DFT results

Hf3S2Se4Te2Zr (Cm, no. 8) by rVV10 → volume 27.0 Å³/atom